First-principles data

crystal  symmetry  method  result
SrHBr (strontium hydride bromide)  #129  r2SCAN shifted to the HSE06 gap  onset of direct absorption at 1 per μm 5.29 eV; calculated onset above band gap 0.43 eV; onset of direct absorption at 10 per μm 5.91 eV; direct absorption at 589 nm 0.00 per μm; efficiency of an ideal solar cell 0.5 μm thick by direct absorption 0.0 %
La3MgAg  Cmcm  r²SCAN  states at the Fermi level per eV per atom of its element (La 5d) 1.21; states at the Fermi level per eV per atom of its element (La 4f) 0.10; states at the Fermi level per eV per atom of its element (Ag 4d) 0.094
Cs$_3$BiO$_4$  #2  r²SCAN  mean Bader charge (Cs) 0.84 e; mean Bader charge (Bi) 2.35 e; mean Bader charge (O) -1.22 e
CsAs$_4$O$_6$I  #191  r2SCAN+rVV10 shifted to the HSE06 gap  onset of direct absorption at 1 per μm 4.28 eV; calculated onset above band gap 0.67 eV; onset of direct absorption at 10 per μm 4.37 eV; direct absorption at 589 nm 0.00 per μm; efficiency of an ideal solar cell 0.5 μm thick by direct absorption 0.0 %
Mn$_2$O$_3$F  #74  HSE06  calculated band gap 1.57 eV
Ca$_3$Y$_3$AgS$_8$  #166  r²SCAN  electron density of states mass 1.5 m_e; effective density of conduction states at 300 K 4.7e+19 per cm³; distance to the next conduction band 0.00 eV; hole mass 1.0 m_e; hole density of states mass 2.4 m_e; effective density of valence states at 300 K 9.5e+19 per cm³
K2PbMnCl6  C2/m  HSE06  sizes of the largest moments within atomic spheres (Mn) 4.49 μB
Sr$_6$In$_5$Sn  #65  r²SCAN  states at the Fermi level 0.54 per eV per atom
Ca5CrN5  Pbcm  r²SCAN  mean Bader charge (Ca) 1.42 e; mean Bader charge (Cr) 1.67 e; mean Bader charge (N) -1.76 e
GaZr$_2$(PO$_4$)$_3$  #167  r²SCAN  quadrupole coupling size (Zr) 7.54 MHz; highest NQR line (Zr) 2.26 MHz; field gradient Vzz (P) 0.39 ×10²¹ V/m²; field gradient's asymmetry (P) 0.53
YSe  P63/mmc  r²SCAN  formation energy -2.01 eV/atom
SrNbRuAs2  I-4m2  r²SCAN  interband ε2 (3 eV) 11; interband ε2 (5 eV) 7.7
V3Fe  Fm-3m  r²SCAN  unscreened plasma energy of free electrons 4.97 eV; lowest plasmon 10.30 eV; sunlight absorbed by an opaque piece 36 %; daylight through a 10 nm film 12 %; mean interband ε2 from 800 to 2500 nm 51
Ag3Br3F  Cmcm  r2SCAN+rVV10  permittivity at 633 nm (ε1) 1.5; permittivity at 633 nm (ε2) 0.90
Bi$_3$O$_3$S  #148  r²SCAN  states at the Fermi level 0.25 per eV per atom
YMg9Pd2  I41/amd  r²SCAN  states at the Fermi level per eV per atom of its element (Y 4d) 2.25; states at the Fermi level per eV per atom of its element (Pd 4d) 0.17